DFT results

Task: estimate the LDA result for HfZr2TiO8 [I-42m] (+1% biaxial strain in the (001) plane).
Answer: computed band gap Eg 3.40 eV

Q: What does HSE06 give for Al7As5Sb2 [I-4m2]?
A: The computed band gap Eg is 1.68 eV.

Task: estimate the LDA (VWN) result for rhombohedral Hf2WAl3 [#166] (under uniaxial strain of +3% in the [0001] direction, other dimensions fixed).
Answer: computed band gap Eg 0.00 eV

Task: estimate the GW (G0W0 from r2SCAN) result for rutile germanium oxide [#136] (under uniaxial strain of +0.8% in the [001] direction).
Answer: computed band gap Eg 4.09 eV
As measured, unstrained GeO2 (rutile, P42/mnm) has an optical gap of 5.35 eV (direct-allowed transition).